First-principles data

Calculations on interstitial Zr (Zrᵢ) in c-Si (charge state +2, S = 1, approximately C_3v symmetry) with DD-PBE0 on HSE06 geometries yield a spin population summed over all Si atoms of 1.42 electrons and a spin population summed over all Zr atoms of 0.58 electrons.